[r2SCAN+rVV10 with HSE06 band edges] R-3m B13C2(01-15) on F-43m AlP(110) (remark: this method failed a lab check: a barrier's change between two metals on one substrate): electron barrier = 0.806 eV, hole barrier = 1.46 eV
[r2SCAN+rVV10 with HSE06 band edges] Rh(111) on top of LaScO3(001): electron barrier = 2.73 eV